Calculated properties

DFT-PBEsol run on MgCdS2 [P3m1, #156], (11-20) face, 6.1 Å film finished: computed lowest direct bandgap = 2.577 eV